{"compound": "wurtzite ZnO", "system": "osmium substituting for zinc, charge +3, spin 1/2, about Cs symmetry, nucleus: Os with 5 O at 1.79 to 2.07 Å, part of the defect and with the most spin", "method": "DD-PBE0 on HSE06 geometries", "remark": "transition-metal guests' couplings missed their lab check; the orbital term is left out, and may be large; the isotropic part lacks core polarization", "axial ¹⁸⁹Os hyperfine coupling b (A∥ = a + 2b) [MHz]": -79.6}